DFT results

MnAu8Cu2, (110) film, about 8 Å thick (on the ordered crystal's own axes) | BEEF-vdW | electronic density of states near the Fermi level (within about 0.2 eV): 0.370 states/eV per atom | spin polarization ratio near the Fermi energy: -11.15 % | largest single-site spin moment (m_max): 4.077 μB
intermetallic MgHfZrZn(110) surface (No. 99), 6.5-Å-thick slab | HSE06 | electronic density of states near the Fermi level (within about 0.2 eV): 0.778 states/eV per atom
calcium platinum silicide (CaPt3Si) (No. 107), (100) surface plane, 6.0-Å-thick slab | N12 | electronic density of states near the Fermi level (within about 0.2 eV): 0.321 states/eV per atom
CuAl5 (Pmmm) | LDA | electronic density of states near the Fermi level (within about 0.2 eV): 0.342 states/eV per atom
intermetallic Zr2Zn2GaAl, (11-20)-oriented film, approximately 8 Å thick, with Mg on the outermost Al sites | AM05 | electronic density of states near the Fermi level (within about 0.2 eV): 0.657 states/eV per atom
ZrPS (P4/nmm), (100) surface, 5.3 Å film | r²SCAN+SOC | electronic density of states near the Fermi level (within about 0.2 eV): 0.330 states/eV per atom
copper phosphide (Cu2P), (111)-oriented film, approximately 12 Å thick, with Pd on the outermost Cu sites | HSE06 | electronic density of states near the Fermi level (within about 0.2 eV): 0.407 states/eV per atom
CoNi2Zn (I4/mmm), (100) surface, 3.5 Å film | LDA | electronic density of states near the Fermi level (within about 0.2 eV): 1.589 states/eV per atom | spin polarization ratio near the Fermi energy: -71.39 % | largest single-site spin moment (m_max): 1.677 μB